{"compound": "La2Sc3", "space_group": "R-3m", "system": "(11-20) facet, 6.8 Å film", "method": "hybrid DFT (HSE06)", "E_vac − EF [eV]": 2.98}
{"compound": "Ni4SnSiO8", "space_group": "F-43m", "method": "r²SCAN0", "magnetic moment [μB/atom]": 0.57}
{"compound": "Mg5PdZn2", "space_group": "Fmmm", "system": "Ni-on-Pd substitution (Ni_Pd), 1 in 4", "method": "SevenNet-0 (machine-learned potential)", "substitution energy [eV]": 1.40}
{"compound": "CsRbPdH4", "space_group": "P-4n2", "method": "mBEEF", "alloy formation enthalpy from the P42/mnm parent compounds Cs2PdH4 and Rb2PdH4 [meV/atom]": 7.217}
{"compound": "CoRhAs2P2", "space_group": "Pc", "method": "optPBE-vdW", "calculated Eg [eV]": 0.44}
{"compound": "IrNiCuAl", "system": "(110) slab, about 8 Å thick", "method": "DFT (PBEsol)", "E_vac − EF [eV]": 4.96}
{"compound": "La2ZnIrO6", "space_group": "P21/c", "system": "(010) surface, 8.6 Å film", "method": "vdW-DF-C09", "density of states within about 0.2 eV of the Fermi energy [states/eV per atom]": 0.433, "DOS spin polarization near EF [%]": -68.38, "highest spin moment of any atom [μB]": 0.552}
{"compound": "CsRbBi2S4", "space_group": "C2", "system": "(100) facet, 15.7 Å film", "method": "DFT (PBEsol)", "surface formation energy [J/m²]": 0.16}